Task: estimate the r2SCAN+rVV10 result for ordered Cr2In0.5Ga0.5 (P4/nmm) (remark: doubtful).
Answer: spin polarisation near the Fermi level -2.14 % and largest single-site spin moment (m_max) 3.056 μB

Q: What does DFT (PBEsol) give for Cs2KVBr6 (Fm-3m) (FM)?
A: The spin polarisation near the Fermi level is 100 % and the largest single-site spin moment (m_max) is 1.865 μB.

Task: estimate the DFT (r2SCAN) result for Ba3Ta2CrO9 (P-3m1) (+2% [0001] uniaxial strain) (remark: doubtful).
Answer: spin polarisation near the Fermi level -57.62 %

Task: estimate the r2SCAN+D3(BJ) result for SnV2S6 (C2/m) (FM).
Answer: spin polarisation near the Fermi level 72.87 % and largest single-site spin moment (m_max) 1.166 μB